Computed values

compound	case	functional	remark	result
amorphous Ta2O5 with 4.7 OH per nm²	surface Ta atom (bonded to 5 O, and to N of the adsorbate; 3.7 Å below the adsorbate-free surface's top heavy atom) beside intact adsorbed SiMe3(NMe2), coverage 0.79 per nm²	PBEsol ΔSCF on r²SCAN+rVV10 geometries	its lab check passed, but had no case like this; one small patch, and a learned potential made the glass; the surface is metastable, as it has a lower form; at best metastable, as a reacted form is lower; less sure for a transition metal in a compound	core-level Ta 4f7/2 binding-energy shift (relative to the substrate's own line) -0.28 eV
(-111)-oriented monoclinic HfO2 after surface hydroxylation (2.3 × 10¹⁴ terminal and 2.3 × 10¹⁴ bridging OH groups/cm²)	Ta atom (in C6H19N3OTa; bonded to O and 3 N, and to 2 O of the surface) of the adsorbed product of the step O-Ta(NMe2)4* + H2O → O-Ta(NMe2)3(OH)* + HNMe2 (earlier: Ta(NMe2)5 binds at O-H and loses NMe2 as HNMe2), adsorbed at a surface density of 0.76 × 10¹⁴ per cm²	HSE06 ΔSCF on r²SCAN+rVV10 geometries	not checked against measurements; the product may have lower forms; less sure for a transition metal in a compound	core-level Ta 4f7/2 binding-energy shift (relative to Ta bonded to 5 N in gaseous Ta(NMe2)5) 1.30 eV